Calculated properties

PBEsol gives hafnium(IV) silicate (I4₁/amd, No. 141) a root-mean-square radius of the self-trapped hole of 1.78 Å and a hole self-trapping energy by the polaron equations of 0.35 eV.